Calculations on HNMe2 adsorbed on bare Ge(100), with buckled dimers (p(2×2)) (molecular adsorbate, areal density 0.78 nm⁻²) with ωB97M-V//r2SCAN+rVV10 (remark: the same calculation in r2SCAN+rVV10 missed its lab check) yield an adsorption energy (negative if bound) of -1.73 eV.
With ωB97X-D3(BJ), we obtain for gaseous MoCl2⁻ (sextet, anion of: molybdenum dichloride) a harmonic wavenumber (mode 1 of 4 in ascending order) of 63 cm-1, a harmonic wavenumber (mode 2 of 4 in ascending order) of 65 cm-1, a harmonic wavenumber (mode 3 of 4 in ascending order) of 273 cm-1 and a harmonic wavenumber (mode 4 of 4 in ascending order) of 318 cm-1.